Calculated properties

We ran r2SCAN on K2CO3 (space group P21/c) and found that its stiffness matrix element C44 is 11.9 GPa, its stiffness matrix element C55 is 15.9 GPa, its stiffness matrix element C66 is 24.2 GPa, its stiffness matrix element C15 is -16.3 GPa, its stiffness matrix element C25 is -0.5 GPa and its stiffness matrix element C35 is -4.8 GPa. When Y₂Ba₉Si₆O₂₄ (space group R3̄) is calculated with r2SCAN, the stiffness matrix element C11 is 149 GPa, the stiffness matrix element C12 is 50.7 GPa, the stiffness matrix element C13 is 42.1 GPa, the stiffness matrix element C33 is 155 GPa, the stiffness matrix element C44 is 44.4 GPa and the stiffness matrix element C14 is -0.8 GPa.